First-principles data

Calculations on an ordered monolayer of the thiol C6H6S (R-SH → RS* + H*, R = phenyl, H* on a surface anion) on bare (001) surface of the monoclinic polymorph of WO$_{3}$ (3.69 × 10¹⁴ molecules/cm², 2 per cell) with rev-vdW-DF2 (remark: this kind of calculation missed its lab check; protons moved, so the layer isn't quite the equation's product) yield a monolayer thickness (top atom of the uncoated surface to top atom of the molecules, excluding H) of 3.6 Å.